First-principles data

| Formula | Space group | Method | Result |
|---|---|---|---|
| HfTi4Rh | C2/m | DFT (r2SCAN) | average Hf Bader charge 0.56 e; average Ti Bader charge 0.51 e; average Rh Bader charge -2.60 e |
| Ba2NiZnN | P4/mmm | DFT (r2SCAN) | average Ba Bader charge 1.13 e; average Ni Bader charge 0.05 e; average Zn Bader charge -0.89 e; average N Bader charge -1.41 e |
| Sc2MnGa3 | Fmmm | DFT (r2SCAN) | average Sc Bader charge 1.44 e; average Mn Bader charge -0.21 e; average Ga Bader charge -0.89 e |
| SrZn4Si2 | Cmmm | DFT (r2SCAN) | average Sr Bader charge 1.34 e; average Zn Bader charge 0.03 e; average Si Bader charge -0.73 e |
| BaPt2Sb2 | P4/nmm | DFT (r2SCAN) | average Ba Bader charge 1.31 e; average Pt Bader charge -0.97 e; average Sb Bader charge 0.32 e |
| TiCo2Zn | Fm-3m | DFT (r2SCAN) | average Ti Bader charge 1.35 e; average Co Bader charge -0.64 e; average Zn Bader charge -0.07 e |
| V2Ru3Pt3 | Pmmm | DFT (r2SCAN) | average V Bader charge 1.32 e; average Ru Bader charge -0.13 e; average Pt Bader charge -0.75 e |
| monoclinic PrAl3(BO3)4 | - | DFT (r2SCAN) | average Pr Bader charge 2.30 e; average Al Bader charge 2.61 e; average B Bader charge 2.43 e; average O Bader charge -1.65 e |